triclinic SrCaMg4Al4N8 [P1] was studied in r²SCANh, where its computed band gap equals 3.67 eV.
Within r²SCAN+D3(BJ), monoclinic C12F8N4S2 [C2/m] (under an applied pressure of 3 GPa) is found to have a computed band gap of 0.22 eV.